DFT results

r²SCAN run on I₄K₂Pd [P4/mmm, tetragonal] finished: heat of formation = -1.08 eV per atom